{"compound": "amorphous InGaZnO4 cooled from the melt at 3 K/ps", "system": "O atom (neighbours Ga at 1.77 Å (which has 3 O), Ga at 1.83 Å (4 O), Zn at 2.08 Å (5 O); 3.12 Å from the defect) at an O vacancy (charge +2; the missing O was bonded to 1 In, 1 Ga and 1 Zn; nearest metals In at 2.1 Å, Ga at 2.4 Å, Zn at 2.7 Å, Ga at 3.6 Å and Ga at 3.7 Å), 1 eV broadening, energy scale calibrated to ZnO's measured peak", "method": "r2SCAN with a full core hole", "remark": "not checked against measurements; a learned potential made the glass; includes a lasting rearrangement of the glass", "X-ray absorption cross-section σ at O K-edge peak 1 of 5 [Mb]": 0.37, "O K-edge XAS intensity at the top of peak 2 of 5 (as a cross section) [Mb]": 1.04, "O K-edge XANES peak cross-section (peak 3 of 5) [Mb]": 0.91, "O K-edge NEXAFS peak height (absolute cross section, 4th of 5 peaks) [Mb]": 0.44, "O K-edge NEXAFS peak height (absolute cross section, 5th of 5 peaks) [Mb]": 0.41}
{"compound": "amorphous InGaO_x (In/Ga = 1/2)", "system": "O atom (neighbours Ga at 1.81 Å (which has 4 O), In at 2.08 Å (5 O), In at 2.26 Å (5 O); 2.54 Å from the defect) at an O vacancy (charge 0; the missing O was bonded to 2 In and 1 Ga; nearest metals Ga at 1.5 Å, In at 1.8 Å, In at 2.3 Å, Ga at 3.4 Å and Ga at 3.4 Å), 1 eV broadening, energy scale calibrated to ZnO's measured peak", "method": "LAK with a full core hole on r2SCAN geometries", "remark": "not checked against measurements; a learned potential made the glass", "X-ray absorption cross-section σ at O K-edge peak 1 of 3 [Mb]": 1.00, "O K-edge XAS intensity at the top of peak 2 of 3 (as a cross section) [Mb]": 0.69, "O K-edge XANES peak cross-section (peak 3 of 3) [Mb]": 0.52}
{"compound": "amorphous In-Ga-Zn oxide (In:Ga:Zn = 1:3:2)", "system": "O atom (neighbours Ga at 1.84 Å (which has 4 O), Zn at 1.98 Å (4 O), Ga at 2.01 Å (5 O), Zn at 2.16 Å (5 O)), defect-free, quenched sample 6, 1 eV broadening, energy scale calibrated to ZnO's measured peak", "method": "r2SCAN with a full core hole", "remark": "not checked against measurements; a learned potential made the glass", "X-ray absorption cross-section σ at O K-edge peak 1 of 3 [Mb]": 1.44, "O K-edge XAS intensity at the top of peak 2 of 3 (as a cross section) [Mb]": 0.51, "O K-edge XANES peak cross-section (peak 3 of 3) [Mb]": 0.45}
{"compound": "amorphous In-Ga-Zn-O (In:Ga:Zn = 4:1:1)", "system": "O atom (neighbours Zn at 2.00 Å (which has 4 O), In at 2.14 Å (6 O), In at 2.18 Å (6 O), In at 2.18 Å (5 O)), defect-free, quenched sample 5, 1 eV broadening, energy scale calibrated to ZnO's measured peak", "method": "LAK with a full core hole on r2SCAN geometries", "remark": "not checked against measurements; a learned potential made the glass", "X-ray absorption cross-section σ at O K-edge peak 1 of 3 [Mb]": 0.78, "O K-edge XAS intensity at the top of peak 2 of 3 (as a cross section) [Mb]": 0.75, "O K-edge XANES peak cross-section (peak 3 of 3) [Mb]": 0.76}
{"compound": "amorphous In-Ga-Zn-O (In:Ga:Zn = 2:3:1)", "system": "O atom (neighbours Ga at 1.83 Å (which has 4 O), In at 2.12 Å (4 O), In at 2.13 Å (4 O); 2.69 Å from the defect) at an O vacancy (charge 0; the missing O was bonded to 3 In; nearest metals In at 1.4 Å, In at 2.1 Å, In at 2.2 Å, Ga at 3.1 Å and Zn at 3.3 Å), 1 eV broadening, energy scale calibrated to ZnO's measured peak", "method": "LAK with a full core hole on r2SCAN geometries", "remark": "not checked against measurements; a learned potential made the glass", "X-ray absorption cross-section σ at O K-edge peak 1 of 4 [Mb]": 0.51, "O K-edge XAS intensity at the top of peak 2 of 4 (as a cross section) [Mb]": 0.90, "O K-edge XANES peak cross-section (peak 3 of 4) [Mb]": 0.85, "O K-edge NEXAFS peak height (absolute cross section, 4th of 4 peaks) [Mb]": 0.36}
{"compound": "amorphous In-Ga-Zn oxide (In:Ga:Zn = 1:1:2)", "system": "O atom (neighbours Ga at 1.86 Å (which has 4 O), Zn at 1.95 Å (4 O), Zn at 1.97 Å (4 O), Zn at 2.00 Å (4 O)), defect-free, quenched sample 7, 1 eV broadening, energy scale calibrated to ZnO's measured peak", "method": "LAK with a full core hole on r2SCAN geometries", "remark": "not checked against measurements; a learned potential made the glass", "X-ray absorption cross-section σ at O K-edge peak 1 of 3 [Mb]": 1.16, "O K-edge XAS intensity at the top of peak 2 of 3 (as a cross section) [Mb]": 1.01, "O K-edge XANES peak cross-section (peak 3 of 3) [Mb]": 0.51}
{"compound": "amorphous InZnO_x (In/Zn = 1/1)", "system": "O atom (neighbours In at 2.03 Å (which has 4 O), In at 2.23 Å (5 O), In at 2.30 Å (6 O), In at 2.32 Å (6 O)), defect-free, quenched sample 6, 1 eV broadening, energy scale calibrated to ZnO's measured peak", "method": "r2SCAN with a full core hole", "remark": "not checked against measurements; a learned potential made the glass", "X-ray absorption cross-section σ at O K-edge peak 1 of 4 [Mb]": 0.70, "O K-edge XAS intensity at the top of peak 2 of 4 (as a cross section) [Mb]": 0.77, "O K-edge XANES peak cross-section (peak 3 of 4) [Mb]": 0.59, "O K-edge NEXAFS peak height (absolute cross section, 4th of 4 peaks) [Mb]": 0.37}